Ta$_{3}$Ag (P4/mmm) | rSCAN (remark: doubtful: it includes the strain energy of another functional's geometry) | formation energy 0.22 eV per atom
V$_{6}$PdPt (Pm$\bar{3}$), (1,1) superlattice | GAM | formation energy -0.14 eV per atom